compound	symmetry	theory	calculated band-gap energy [eV]
triclinic C₆H₁₈N₈O₆Se₂	P-1	DD-PBE0	5.3
triclinic CaSrP₂Te₃Se₃	P1	rev-vdW-DF2	1.5